Computed values

organosilicate glass (SiCOH) with one methyl group to each Si (modelled as Si22C22O33H66), one Ar atom, at one cell's lowest site, centred 2.39 Å from the nearest atom of the undisturbed glass, closest contact Ar to H 2.73 Å, at rest | r²SCAN+rVV10 (remark: the glass is a bond-switching model) | Bader charge of Ar: -0.01 e | largest displacement of an atom of the glass: 0.52 Å | strain energy of the glass: 0.03 eV
amorphous ZrO2, one Ar atom, at one cell's lowest site, centred 2.24 Å from the nearest atom of the undisturbed glass, closest contact Ar to O 2.59 Å, at rest | r²SCAN+rVV10 (remark: a learned potential made the glass) | Bader charge of Ar: -0.03 e | largest displacement of an atom of the glass: 0.37 Å | strain energy of the glass: 0.38 eV
BSG dielectric containing four boron atoms per 15 silicon atoms (represented by Si30B8O72), one Ar atom, at one cell's bottleneck, in a ring of 8 Si, 3 B and 11 O atoms, centred 1.92 Å from the nearest atom of the undisturbed glass, closest contact Ar to O 2.67 Å, at the transition state | r²SCAN+rVV10 (remark: the glass is a bond-switching model) | Bader charge of Ar: 0.00 e | largest displacement of an atom of the glass: 0.75 Å | strain energy of the glass: 0.49 eV
TiO2 in the amorphous state, one Ar atom, at one cell's bottleneck, in a ring of 5 Ti and 5 O atoms, centred 1.36 Å from the nearest atom of the undisturbed glass, closest contact Ar to O 2.40 Å, at the transition state | r²SCAN+rVV10 (remark: a learned potential made the glass) | Bader charge of Ar: -0.03 e | largest displacement of an atom of the glass: 1.34 Å | strain energy of the glass: 1.86 eV
AlN in the amorphous state, one Ar atom, at one cell's bottleneck, in a ring of 5 Al and 5 N atoms, centred 1.68 Å from the nearest atom of the undisturbed glass, closest contact Ar to N 2.36 Å, at the transition state | r²SCAN+rVV10 (remark: a learned potential made the glass; bonds of the glass change; a lower path may be missing) | Bader charge of Ar: -0.22 e | largest displacement of an atom of the glass: 1.42 Å | strain energy of the glass: 2.84 eV | strain energy that stays once the gas is removed: 0.04 eV
Al2SiO5 in the amorphous state, one Ar atom, at one cell's lowest site, centred 2.48 Å from the nearest atom of the undisturbed glass, closest contact Ar to O 2.80 Å, at rest | r²SCAN+rVV10 (remark: a learned potential made the glass; bonds of the glass change; counted from a lower form of the glass) | Bader charge of Ar: -0.02 e | largest displacement of an atom of the glass: 0.66 Å | strain energy of the glass: 0.25 eV
silicon (amorphous, hydrogenated, 10 at.% H, cell formula H12Si108), one Ar atom, at one cell's bottleneck, in a ring of 16 Si atoms, centred 1.36 Å from the nearest atom of the undisturbed glass, closest contact Ar to H 2.23 Å, at the transition state | r²SCAN+rVV10 (remark: a learned potential made the glass) | Bader charge of Ar: -0.05 e | largest displacement of an atom of the glass: 0.94 Å | strain energy of the glass: 1.09 eV
Al2O3 in the amorphous state, one Ar atom, at one cell's bottleneck, centred 2.03 Å from the nearest atom of the undisturbed glass, closest contact Ar to Al 2.37 Å, at the transition state | r²SCAN+rVV10 (remark: a learned potential made the glass; bonds of the glass change; the gas only turns or shifts at the saddle) | Bader charge of Ar: -0.09 e | largest displacement of an atom of the glass: 0.94 Å | strain energy of the glass: 2.43 eV | strain energy that stays once the gas is removed: 0.14 eV
densified form of amorphous SiO2, one Ar atom, at one cell's lowest site, centred 2.98 Å from the nearest atom of the undisturbed glass, closest contact Ar to O 3.06 Å, at rest | r²SCAN+rVV10 (remark: the glass is a bond-switching model) | Bader charge of Ar: 0.00 e | largest displacement of an atom of the glass: 0.08 Å | strain energy of the glass: 0.01 eV
a-SiO_x with x = 1.75 (simulation cell: Si40O70), one Ar atom, at one cell's lowest site, centred 3.44 Å from the nearest atom of the undisturbed glass, closest contact Ar to O 3.44 Å, at rest | r²SCAN+rVV10 (remark: the glass is a bond-switching model) | Bader charge of Ar: 0.00 e | largest displacement of an atom of the glass: 0.01 Å | strain energy of the glass: 0.00 eV
hydrogenated amorphous silicon carbide (a-SiC:H, 42 at.% H, Si40C44H60 cell), one Ar atom, at one cell's bottleneck, in a ring of 9 Si and 9 C atoms, centred 1.56 Å from the nearest atom of the undisturbed glass, closest contact Ar to H 2.09 Å, at the transition state | r²SCAN+rVV10 (remark: the glass is a bond-switching model) | Bader charge of Ar: -0.03 e | largest displacement of an atom of the glass: 1.26 Å | strain energy of the glass: 1.27 eV
CuAl2 (No. 140), bound Ar–vacancy pair, with the vacancy on the Al site,, Ar next to 11 Al and 4 Cu | DFT-r2SCAN | Bader charge of Ar: -0.23 e | Bader volume of Ar: 17.6 Å³
borophosphosilicate glass with a 3:2:14 molar ratio of boron to phosphorus to silicon (model composition Si28B6P4O75), one Ar atom, at one cell's bottleneck, in a ring of 7 Si, 1 B and 8 O atoms, centred 1.64 Å from the nearest atom of the undisturbed glass, closest contact Ar to B 2.52 Å, at the transition state | r²SCAN+rVV10 (remark: the glass is a bond-switching model) | Bader charge of Ar: 0.00 e | largest displacement of an atom of the glass: 1.85 Å | strain energy of the glass: 1.08 eV | strain energy that stays once the gas is removed: 0.14 eV
Al3Sc (No. 221), interstitial Ar atom (Ar_i), most stable site, Ar takes a site of Al and pushes that atom out, Ar next to 9 Al and 4 Sc, host Al displaced off the lattice sites | DFT-r2SCAN | Bader charge of Ar: -0.30 e | Bader volume of Ar: 18.3 Å³
P-doped silica glass (PSG, atomic P/Si = 1/8, Si32P4O74 supercell), one Ar atom, at one cell's bottleneck, in a ring of 11 Si, 1 P and 12 O atoms, centred 2.11 Å from the nearest atom of the undisturbed glass, closest contact Ar to O 2.59 Å, at the transition state | r²SCAN+rVV10 (remark: the glass is a bond-switching model) | Bader charge of Ar: 0.00 e | largest displacement of an atom of the glass: 0.64 Å | strain energy of the glass: 0.55 eV
amorphous HfSiO4, one Ar atom, at one cell's lowest site, centred 2.76 Å from the nearest atom of the undisturbed glass, closest contact Ar to O 2.81 Å, at rest | r²SCAN+rVV10 (remark: a learned potential made the glass) | Bader charge of Ar: 0.00 e | largest displacement of an atom of the glass: 0.10 Å | strain energy of the glass: 0.05 eV